Computed values

* Hf4RuAl (I422): GGA-PBEsol density of states within about 0.2 eV of the Fermi energy 0.995 states/eV per atom, Hill shear modulus 37.31 GPa, Young's modulus (Voigt–Reuss–Hill average) 102.5 GPa, C11 190.9 GPa, C12 128.8 GPa, C13 99.94 GPa
* hexagonal PtZn3 (P-6m2): WC density of states within about 0.2 eV of the Fermi energy 0.371 states/eV per atom, average band velocity magnitude at EF 7.495 10⁵ m/s
* CaCuAs (P63/mmc): PBEsol+D3 density of states within about 0.2 eV of the Fermi energy 0.129 states/eV per atom
* Hf4O (Pm-3m): MS-PBEl density of states within about 0.2 eV of the Fermi energy 0.695 states/eV per atom
* tetragonal NbGe2 (I4/mmm), using the WGe2 cell parameters: r2SCAN meta-GGA density of states within about 0.2 eV of the Fermi energy 0.277 states/eV per atom, average band velocity magnitude at EF 7.645 10⁵ m/s
* tetragonal RhIr2 (I4/mmm), using the RhCu2 cell parameters: HSEsol density of states within about 0.2 eV of the Fermi energy 0.637 states/eV per atom, average band velocity magnitude at EF 8.865 10⁵ m/s
* tetragonal ZrS (P4/nmm): r2SCAN meta-GGA density of states within about 0.2 eV of the Fermi energy 0.621 states/eV per atom, average band velocity magnitude at EF 5.092 10⁵ m/s
* rhombohedral Ga2NP (R3m), +2% strain along [1-100], no Poisson relaxation: GGA-PBEsol density of states within about 0.2 eV of the Fermi energy 0.078 states/eV per atom, direction-averaged Drude plasma frequency 1.577 eV, ρ0λ averaged over transport directions 89.83 10⁻¹⁶ Ω m², strain energy per atom 3.385 meV/atom, longitudinal stress in uniaxial tension (+) or compression (−) 3.470 GPa